{"formula": "Sr8Bi5I (strontium bismuth iodide)", "sg": "I-4, no. 82", "xc": "r²SCAN", "bulk elastic modulus [GPa]": 29}
{"formula": "SrZr2Rh3 intermetallic", "sg": "P4/mmm, no. 123", "case": "(001)-oriented surface", "xc": "r²SCAN", "electron work function [eV]": 1.97}
{"formula": "TcAl2 intermetallic", "sg": "Immm, no. 71", "xc": "r²SCAN", "mass density [g/cc]": 5.89, "decomposition energy (negative if stable) [meV/atom]": 67, "cohesive energy [eV/atom]": 4.94, "DOS at E_F [per eV per atom]": 0.57}
{"formula": "Hf3Cu4Ge2", "sg": "P-62m", "case": "(10-11) surface", "xc": "r²SCAN", "ΔE_ads(CO) at the r²SCAN level [eV]": -2.54}